First-principles data

GaN, Mn(Ga)–Be(Ga) center, charge -1, spin 2, about Cs symmetry, nucleus: Ga with 4 N at 1.92 to 1.96 Å, 3.23 Å from the atom with the most spin, mean of 2 alike by r2SCAN on HSE06 geometries (remark: the isotropic part lacks core polarization; in a test radical the isotropic part was over 25% off the all-electron value) -> isotropic ⁶⁹Ga hyperfine coupling a 11.5 MHz, axial ⁶⁹Ga hyperfine coupling b (A∥ = a + 2b) 0.67 MHz